GGA-PBEsol gives VNbO4 in Cmmm (-1.6% biaxial strain in the (001) plane) a magnetic moment per atom of 0.31 Bohr magnetons per atom.
LDA gives ordered Hf₀.₂₅Zr₀.₅Ti₀.₂₅N in Cm (remark: doubtful: it includes the strain energy of another functional's geometry) an energy relative to the Pmm2 ordering with 62% unlike pairs of -4.791 meV atom⁻¹.
PBE+D3(BJ) gives ZrNBr in Pmmn (remark: doubtful) a m_e* of 0.47 mₑ.
PW91 predicts that BiAgK₂I₆ in Fm3̄m (at a pressure of 2 GPa) has a calculated lowest direct bandgap of 1.581 eV.
LDA gives GeBiSbS₄ in I4̄m2 a mean atomic volume of 22.7 Å³/atom.
GGA-PBE gives a sheet of Hf2VSe6 a near-Fermi-level density of states (DOS, window half-width ≈ 0.2 eV) of 0.525 states/eV per atom, a spin polarization near the Fermi level of 83.27 % and a highest spin moment of any atom of 1.242 μB.
GGA-PBE gives GaAlAsSb in P3m1 (-1.6% uniaxial strain along [0001]) a lowest zone-center optical phonon frequency (negative if imaginary) of 47.82 cm-1.
SevenNet-0 (machine-learned potential) gives Fe₃Pd₂ in I4/mmm a heat of formation of -0.09 eV atom⁻¹.